DFT results

Task: estimate the r²SCAN result for a gallium–titanium defect pair (Ga_{Al}–Ti_{Al}) in wurtzite aluminum nitride (space group P63mc, #186) (q = +1) (remark: such values missed their lab check, which had only other elements).
Answer: Al 2p XPS binding energy shift from the pristine host (initial-state approximation, one atom 3.9 Å away from the defect center) 0.57 eV, Al 2p XPS binding energy shift from the pristine host (initial-state approximation, one atom 4.1 Å away from the defect center) 0.31 eV, mean Al 2p BE shift vs. defect-free bulk in the initial-state approximation (2 atoms 4.5 Å from the defect centre, lower-valued of 2 groups at this distance) 0.30 eV and aluminum 2p initial-state chemical shift in binding energy, referenced to the perfect lattice and averaged over the 2 atoms in the higher-valued of 2 distinct sets lying 4.5 Å from the centre of the defect 0.56 eV

Task: estimate the r²SCAN result for a tellurium-for-arsenic substitution (Te_{As}) in zinc-blende aluminum arsenide (space group F-43m, #216) (q = +1) (remark: such values missed their lab check, which had only other elements; one k-point can split like atoms by about 0.3 eV).
Answer: initial-state Al 2p core-level binding-energy shift relative to the perfect crystal, averaged over 4 atoms 2.7 Å from the defect center 0.57 eV